First-principles data

Q: What does HSE06 (partly with r2SCAN force constants) + T-matrix give for aluminum vacancies in alpha-Al2O3 [R-3c, rhombohedral] (charge -3) (remark: not checked against measurements; the defect's scattering is probably a little low; a charged defect's resonance can depend on the cell's size; the change in the bonds probably reaches beyond the atoms calculated; a lower structure may have been missed; this charge state may not be the stable one)?
A: The lowest resonant phonon-scattering frequency (sharp or broad, from the scattering phase shifts) is 7.3 THz.

Q: What does CCSD(T) with measured sublimation enthalpies and rev-vdW-DF2's formation energy of the solid give for the reaction Ti(C6H6)2(g) + 2 SiHCl3(g) + 20 H2(g) → TiSi2(s) + 12 CH4(g) + 6 HCl(g)?
A: The reaction enthalpy at 298 K is -8.48 eV.